Simulation summary

formula & symmetry & case & functional & calculated min. direct gap [eV] & experimental value \\
\hline
ordered Hf0.25Ti0.25Zr0.5O2 & I-42m, tetragonal & +1.5% [001] uniaxial strain, lateral dimensions fixed & GLLB-SC & 5.871 & - \\
NaCl-type gallium(III) nitride & - & - & MS2 & 2.764 & GaN (wurtzite, P63mc): band gap 3.4 eV (at Γ) \\